Calculated properties

Formula	Space group	Method	Result
tungsten cobalt boride W15CoB16	#5	r2SCAN	density 15.17 g/cm³; energy above competing phases 46 meV/atom; cohesive energy 7.32 eV/atom; states at Fermi level 0.36 per eV per atom
LaPdCu	P-62m	r2SCAN	density 8.19 g/cm³; energy above competing phases 55 meV/atom; cohesive energy 4.50 eV/atom; states at Fermi level 0.49 per eV per atom
thallium scandium telluride Tl2Sc3Te6	#12	r2SCAN	density 5.93 g/cm³; energy above competing phases 22 meV/atom; cohesive energy 3.81 eV/atom; states at Fermi level 0.29 per eV per atom
ordered Bi2Te2.5S0.5	#166	r2SCAN+rVV10	density 7.48 g/cm³; energy above competing phases 1 meV/atom; cohesive energy 2.88 eV/atom
scandium iridium oxide Sc6IrO12	#148	r2SCAN	density 5.06 g/cm³; energy above competing phases 4 meV/atom; cohesive energy 6.63 eV/atom
bismuth gallium oxide BiGaO4	#13	r2SCAN	density 8.28 g/cm³; energy above competing phases 64 meV/atom; cohesive energy 4.11 eV/atom
potassium silver titanium telluride KAg3TiTe4	#215	r2SCAN+rVV10	density 5.05 g/cm³; energy above competing phases 71 meV/atom; cohesive energy 3.32 eV/atom
Mg2HgS3	Fdd2	r2SCAN+rVV10	density 4.08 g/cm³; energy above competing phases 56 meV/atom; cohesive energy 3.42 eV/atom